{"compound": "Hf8ZnCd3Ca4O24", "space_group": "Pm", "method": "r2SCAN meta-GGA", "modulus of elasticity in shear [GPa]": 88, "Young's modulus of elasticity [GPa]": 225}
{"compound": "Pt2CuIn", "space_group": "P4/mmm", "method": "r2SCAN meta-GGA", "modulus of elasticity in shear [GPa]": 68, "Young's modulus of elasticity [GPa]": 182}
{"compound": "Chevrel-phase Mo6DySe8", "method": "r2SCAN meta-GGA", "modulus of elasticity in shear [GPa]": 39, "Young's modulus of elasticity [GPa]": 102}
{"compound": "Nb6Li3O11", "space_group": "P-3m1", "method": "r2SCAN meta-GGA", "modulus of elasticity in shear [GPa]": 66, "Young's modulus of elasticity [GPa]": 168}